Simulation summary

Task: estimate the WC result for Ti2GeSi3 [P4/nmm, #129].
Answer: near-Fermi-level density of states (DOS, window half-width ≈ 0.4 eV) 0.815 states/eV per atom

Q: What does r2SCAN give for Zr8Pt2AgAu [I4/mmm, #139] ((100) plane strained biaxially by -1.6%)?
A: The near-Fermi-level density of states (DOS, window half-width ≈ 0.4 eV) is 0.590 states/eV per atom, the E_strained − E_unstrained is 5.742 meV/atom and the mean in-plane stress σ_∥ (positive = tensile) is -2.802 GPa.